r²SCAN+D3(BJ) run on Fr2Cu2TiTe4 (C222) finished: static εr = 9
r2SCAN run on pyrite-type RuS2 (Pa-3) finished: lattice parameter a = 5.630 Å, D_calc = 6.148 g cm⁻³, mean NN distance = 2.240 Å, shortest bond length from Ru to its first coordination sphere = 2.360 Å, distance from Ru to its farthest first-shell neighbor = 2.360 Å [measured: a = 5.59 Å (pyrite), density 6.248 g/cm³ (pyrite, 298 K, X-ray diffraction)]
OFR2 run on cubic TiS₂, -2.25% biaxial strain in the (110) plane finished: calculated energy band gap = 0.0 eV [measured: unstrained TiS2 (C6, P-3m1): optical gap 0.7 eV (298 K, Ti1+xS2, x near 0)]
PBEsol run on anti-ThCr2Si2-type Gd₂BiO₂, +2% biaxial strain in the (001) plane, other dimensions held finished: net magnetization = 2.8 Bohr magnetons per atom
PBEsol run on Ir4NbV3 (I4/mmm) finished: volume per atom = 14 Å^3/atom
HSE06 run on MgLuNi₂P₂ (P-3m1), on the lattice of MgLaNi2P2 finished: DOS within ~0.2 eV of EF = 0.455 states/eV per atom
PBEsol run on Ti₃RePd₂ (P4/mmm), on the lattice of Ti3ReNi2 finished: DOS within ~0.2 eV of EF = 0.949 states/eV per atom
SevenNet-l3i5 (machine-learned potential) run on LiZn2GaO4 (I-42m) finished: compression modulus = 107 GPa